First-principles data

- BaCo2Pb2 in I4/mmm: PET-OMat-S (machine-learned potential) second-order elastic constant C11 79.89 GPa, second-order elastic constant C12 22.11 GPa, second-order elastic constant C13 40.56 GPa, second-order elastic constant C33 66.34 GPa, second-order elastic constant C44 -38.56 GPa
- TiAu2 in I4/mmm: AM05 (remark: doubtful: the smearing may have much effect on the result) average DOS within approximately ±0.2 eV of the Fermi level 0.715 states/eV per atom, spin polarization P close to the Fermi level 15.72 %, largest atomic spin magnetic moment 0.155 Bohr magnetons